| compound | symmetry | theory | remark | computed binding energy of the exciton that the optical gap counts [eV] |
|---|---|---|---|---|
| tetragonal ZnIn<sub>2</sub>Se<sub>4</sub> | No. 82 | the Wannier-Mott model (on r²SCAN's masses and permittivity) | by the Wannier-Mott model | 0.03 |
| tetragonal Zn<sub>4</sub>BeS<sub>5</sub> | No. 119 | the Wannier-Mott model (on r²SCAN's masses and permittivity) | by the Wannier-Mott model | 0.07 |
| orthorhombic BaB<sub>4</sub>S<sub>7</sub> | No. 31 | the Wannier-Mott model (on r²SCAN's masses and permittivity) | by the Wannier-Mott model | 0.12 |
| PbB2Se4 | I422 | the Wannier-Mott model (on r²SCAN's masses and permittivity) | by the Wannier-Mott model | 0.07 |